First-principles data

## Cs₄BeAsP (R3m)
mTASK results
electron effective mass: 1.14 m_e

## Sn3Ge3Se2Te4 (Cm)
HSE06 results
computed smallest direct gap: 0.619 eV